{"formula": "Mn2CoNi5", "sg": "P4/mmm", "case": "Ag substituting for Mn (next to 12 Ni), 1 in 8", "xc": "DFT-PBEsol", "DOS near EF (about ±0.4 eV) [states/eV per atom]": 1.377, "spin polarisation in the vicinity of the Fermi level [%]": 14.59, "total spin moment ms of the cell [μ_B]": 31.53, "max. atomic spin moment ms [μ_B]": 3.001}
{"formula": "Mg2AuIn", "sg": "P4/mmm, no. 123", "case": "Pb substituting for In, substituted fraction x = 1/8", "xc": "DFT (LDA)", "DOS near EF (about ±0.4 eV) [states/eV per atom]": 0.351}
{"formula": "Ba3CaAg4Se2Te2F4", "sg": "I4mm", "xc": "DFT-r2SCAN", "direction-averaged hole mass mh (harmonic mean) [m₀]": 0.579, "mixing energy relative to Ba2Ag2SeTeF2 and Ca2Ag2SeTeF2 in the P4mm structure [meV atom⁻¹]": 16.30}
{"formula": "rutile vanadium dioxide(101) surface", "sg": "P42/mnm, no. 136", "case": "4.8 Å thick", "measured": "bulk VO2 (monoclinic): band gap 0.6 eV (semiconducting phase, approximate value)", "xc": "PBEsol+DMFT", "calculated electronic band gap [eV]": 0.00}